{"formula": "interstitial O near the interface of amorphous HfO2 on amorphous InGa3Zn2O8", "case": "1.0 Å into the amorphous InGa3Zn2O8 from interface 2, bonded to 1 Hf + 1 In + 2 O at charge +2, bonded to 2 Hf + 1 In at charge -2", "xc": "TASK", "remark": "one site in one model; one charge is only metastable; not converged with the cell's size; the same calculation in HSE06 missed its lab check", "transition level above valence band of amorphous InGa3Zn2O8 (+2/+1) [eV]": -1.02}
{"formula": "magnesium aluminate spinel", "sg": "#227", "case": "interstitial gold (Au_{i})", "xc": "HSE06", "distance from the Au atom to its nearest neighbour, O (charge +5) [Å]": 1.94, "distance from the Au atom to its nearest neighbour, O (charge +4) [Å]": 1.97, "distance from the Au atom to its nearest neighbour, O (charge +3) [Å]": 1.85, "distance from the Au atom to its nearest neighbour, O (charge +2) [Å]": 1.86, "distance from the Au atom to its nearest neighbour, O (charge +1) [Å]": 1.88, "distance from the Au atom to its nearest neighbour, O (charge -1) [Å]": 2.23}
{"formula": "3C-SiC", "sg": "F-43m", "case": "Ta on C's site, charge +1, Ta relaxed off the site", "xc": "HSE06 (partly with r2SCAN force constants) + T-matrix", "remark": "not checked against measurements; the defect's scattering is probably a little low; a charged defect's resonance can depend on the cell's size; from a small supercell, whose images affect the defect strongly", "lowest resonant phonon-scattering frequency (sharp or broad, from the scattering phase shifts) [THz]": 3.7}
{"formula": "Al(N(CH3)2)2(acac) adsorbed on Al-terminated Ni2Al3(10-11)", "case": "acac: acetylacetonate", "xc": "detailed balance with unit sticking on r2SCAN+rVV10//rev-vdW-DF2", "remark": "the same calculation in rev-vdW-DF2 missed its lab check on binding energies", "log10 of the desorption rate constant in s⁻¹ (200 °C)": -18.7, "log10 of the desorption rate constant in s⁻¹ (300 °C)": -11.7, "log10 of the desorption rate constant in s⁻¹ (400 °C)": -6.7}